First-principles data

r²SCAN gives Pt₄Zn₃Al (Fmmm, No. 69) a density of states within about 0.4 eV of the Fermi level of 0.214 states/eV per atom.

SevenNet-0 (machine-learned potential) predicts that Y₃ScAl₄O₁₂ (Pm, No. 6) has a shear modulus (Hill average) of 100.1 GPa, a Young's modulus (Hill average) of 256.2 GPa, a highest zone-centre vibration of the computed cell of 704.6 cm⁻¹, an energy of mixing from ScAlO3 and YAlO3 in the Pnma structure of 10.15 meV/atom, a Poisson's ratio (Hill average) of 0.280 and a longitudinal speed of sound in a polycrystal of 8.138 km/s.

r2SCAN+D4 gives a Ga substitutional on Al (GaAl) in 3R-AgAlO₂ (substitution level 1/7) a substitution energy of 3.11 eV.

LDA+SOC gives RaSr3S4 (Cmmm) a bulk modulus of 55 GPa.

r²SCAN gives a Mg substitutional on Zn (MgZn) (6-fold site) in Ti₃Zn₃N (Fd3̄m, No. 227) (substitution level 1/12) a substitution energy of 0.98 eV.

PET-OMat-S (machine-learned potential) predicts that MgCuP (P-62m) has a bulk modulus of 95 GPa.

PBEsol predicts that a La substitutional on Ba (LaBa) in Ba₄BiSe₂ (I4₁/amd, No. 141) (substitution level 1/16) has a substitution energy of 0.66 eV.

r²SCAN gives a neutral vacant O site (VO) (site 1 of 2) in Ba₃Sc₂Cu₂O₅S₂ (I4/mmm, No. 139) (28-atom cell, chemical potentials of the pure elements) a formation energy of 6.77 eV.